Computed values

formula & case & functional & remark & net growth per cycle (GPC) of Co at 100 °C [atoms/nm²] & net growth per cycle (GPC) of Co at 200 °C [atoms/nm²] \\
\hline
(0001)-oriented Co coated with Co by thermal ALD (Co(EtCp)2, then H$_{2}$O) & doses: 10 Pa for 2 s then 100 Pa for 10 s, with 5 s purges & a mean-field microkinetic model on optB88-vdW//rev-vdW-DF2 (worse than guessing on published processes) & this model missed its lab check; the model has no sink for the precursor's carbon, so any that stays limits growth; saturation is unsure, as dense layers rebuild the surface; no growth of Co, with solid C favoured; that may be false, as this functional puts deposition too far uphill & 0.00 & 0.019 \\